compound	space group	case	method	remark	result
tantalum dioxyfluoride (TaO₂F)	Imma, #74	v_F⁰ center, 32-atom supercell, referenced to the pure elements	MS-B86bl	doubtful: it includes the strain energy of another functional's geometry	defect formation enthalpy ΔH_f 5.24 eV
InSn (001)	Pmmn, #59	13.4-Å-thick slab	rev-vdW-DF2	-	near-Fermi-level density of states (DOS, window half-width ≈ 0.2 eV) 0.418 states/eV per atom
C₂Sn₅Pb	Pmm2, #25	-	PBEsol	-	calculated band gap 0.00 eV
Sc2HfP2	P4/mbm	(100) surface, 13.8 Å film	optB88-vdW	-	work function Φ 4.11 eV